Compound & Symmetry & Case & Theory & Remark & Result & measured \\
\hline
Mo2CrB2 & P4/mbm & - & r²SCAN & - & computed bandgap 0.00 eV & - \\
V4BS8(100) slab & F-43m & - & r²SCAN & - & workfunction 4.97 eV & - \\
Y2MgRuO6 & P2_1/m & - & r²SCAN & - & density 5.48 g/cm3; atomisation energy per atom 6.20 eV/atom & - \\
CaY2S4 & P2/m & (111) surface & r2SCAN+rVV10 & - & surface energy σ 0.61 J m⁻² & - \\
Ag2ScSbO5 & Pnna & - & r2SCAN+rVV10 & - & formation energy from the elements -1.73 eV/atom & - \\
RuAu3P3 & Pm & - & r2SCAN+rVV10 & - & volume 16.4 Å3/atom & - \\
tetragonal spinel copper ferrite & - & - & HSE & - & total magnetic moment per atom 1.29 μB/atom & CuFe2O4 (inverse spinel, Fd-3m): saturation moment per atom 0.186 μB \\
FeRhBe2 & Fm-3m & - & GGA-PBEsol & the magnetic order is undecided & total magnetic moment per atom 0.53 μB/atom & - \\
Ga2RuO6 & P4_2/mnm & - & r2SCAN+rVV10 & - & density 6.14 g/cm3; atomisation energy per atom 4.87 eV/atom; density of states at the Fermi level 0.235 per eV per atom & - \\
Ir2WTe6 & R3m & - & r2SCAN+rVV10 & - & density 9.79 g/cm3; E_hull (compound itself excluded from the hull) 76 meV atom⁻¹; atomisation energy per atom 4.48 eV/atom; density of states at the Fermi level 0.38 per eV per atom & - \\
SiB2O5 & P21 & - & HSE & - & computed bandgap 8.05 eV & - \\
CoGaSn2Sb3 & Cm & - & r2SCAN+rVV10 & - & density 6.87 g/cm3; E_hull (compound itself excluded from the hull) 226 meV atom⁻¹; atomisation energy per atom 3.23 eV/atom; density of states at the Fermi level 0.44 per eV per atom & - \\